DFT results

| Compound | Symmetry | Case | Method | Remark | Result | experimental value |
|---|---|---|---|---|---|---|
| monoclinic ordered Ga₀.₈Al₀.₂As₀.₄Sb₀.₆ | Cm | - | HSE | - | formation energy -0.33 eV/atom | - |
| trigonal Ba1 O6 P1 Pd1 | P312 | - | GGA-PBEsol | - | volume 13.4 Å³/atom | - |
| AlB2-type MgB₂ | P6/mmm | uniaxial strain ε = +3% along [11-20] | LDA | - | density of states within about 0.2 eV of the Fermi level 0.235 states/eV per atom; mean Fermi velocity 8.368 10⁵ m/s; energy relative to the unstrained cell 10.87 meV/atom; uniaxial stress, positive in tension 12.36 GPa | - |
| orthorhombic C1 Ge3 Pb1 Si3 | Pmm2 | +3.6% equibiaxial strain in (100), other strain components zero | PET-MAD-S 1.6 (machine-learned potential) | - | energy relative to the unstrained cell 29.85 meV/atom; mean in-plane stress, positive in tension 6.008 GPa | - |
| BiSbTe2Br2 | Pm | on the lattice of BiSbTe2I2 | HSE06+D3 | without LO-TO splitting | highest zone-center phonon frequency 177 cm-1 | - |
| monoclinic Cd1 P1 Se1 Te2 | C2/m | - | rVV10 | doubtful | mean electron effective mass 0.30 m_e | - |
| MgBi2O6 | P-31m | - | vdW-DF-C09 | - | bulk modulus 102 GPa | - |
| trigonal B2 Ga1 P2 Sb1 | P3m1 | - | r2SCAN+D4 | doubtful: it includes the strain energy of another functional's geometry | formation energy -0.03 eV/atom | - |
| rhombohedral N8 Si1 Zr5 | R-3m | - | r²SCAN | doubtful | hole mass (harmonic mean over directions) 0.618 m_e | - |
| rhombohedral At1 Ca2 O6 Rb1 | R-3 | in the RbSr₂O₆At lattice | r²SCAN | without LO-TO splitting | highest zone-center phonon frequency 651 cm-1 | - |
| monoclinic Mg2 S1 Se4 Te1 Zn4 | Cm | - | HSE | doubtful | hole mass (harmonic mean over directions) 0.517 m_e | - |
| Rb2HfCl4Br2 | I4/mmm | - | r2SCAN-L | - | volume 30.0 Å³/atom | - |
| rhombohedral Al1 In1 S3 | R3c | - | PET-OMat-S (machine-learned potential) | - | lowest optical phonon at the zone centre (negative if imaginary) 82.84 cm⁻¹; mean lattice thermal conductivity at 300 K 2.935 W/(m K); lattice thermal conductivity across the c axis at 300 K 2.615 W/(m K); lattice thermal conductivity along the c axis at 300 K 3.575 W/(m K); mean lattice thermal conductivity at 300 K with a single isotope of each element 2.939 W/(m K) | - |
| orthorhombic Fe5 Ga1 | Cmmm | - | r²SCAN | - | lattice constant a 3.981 Å; lattice constant b 11.90 Å; lattice constant c 3.066 Å; density 7.978 g/cm³; mean distance to the nearest neighbour 2.489 Å; shortest distance from Ga to its first shell of neighbours 2.512 Å | - |
| tetragonal Br5 Cl1 Cs2 Ru1 | I4mm | - | mBEEF | - | formation energy -1.31 eV/atom | - |
| monoclinic Br3 H3 S3 Ti2 Zr1 | Cm | - | LDA | - | formation energy -1.32 eV/atom | - |
| tetragonal ordered Mg₀.₅Zn₀.₅Se₀.₂₅Te₀.₇₅ | P-4m2 | sheared by +2.25% between the [100] and [001] axes | r2SCAN0 | - | computed smallest direct gap 3.515 eV; energy relative to the unstrained cell 1.145 meV/atom; shear stress 0.559 GPa | - |
| W4MoAl | P4/mmm | - | rev-vdW-DF2 | - | density of states within about 0.2 eV of the Fermi level 1.065 states/eV per atom | - |
| trigonal Cd2 Mg1 O3 | P-3m1 | (0001) plane strained biaxially by +1.5% | r²SCAN | - | volume 12.1 Å³/atom | - |
| NiAs-type NbS | - | uniaxial strain ε = +1% along [1-100] | r²SCAN | - | lattice constant a 3.319 Å; lattice constant c 6.614 Å; density 6.624 g/cm³; mean distance to the nearest neighbour 2.525 Å; shortest distance from S to its first shell of neighbours 2.525 Å; longest distance from S to its first shell of neighbours 2.528 Å | unstrained NbS (NiAs type, P63/mmc): a = 3.33, c = 6.39 Å |
| hexagonal Co3 Si1 | P6₃/mmc | uniaxial strain ε = +1.2% along [0001] | rVV10 | - | density of states within about 0.2 eV of the Fermi level 1.172 states/eV per atom; energy relative to the unstrained cell 1.775 meV/atom; uniaxial stress, positive in tension 4.748 GPa | - |
| monoclinic S2 Se1 Te3 Zn6 | Cm | - | r²SCAN | - | formation energy -0.69 eV/atom | - |
| tetragonal Au1 In2 Pd1 | P4/mmm | pressurized to 15 GPa | PBEsol+SOC | - | density of states within about 0.2 eV of the Fermi level 0.242 states/eV per atom; mean Fermi velocity 11.06 10⁵ m/s | - |
| tetragonal ordered RbNa₀.₅Li₀.₅Se | P-4m2 | - | GGA-PBEsol | - | elastic Debye temperature 199.4 K | - |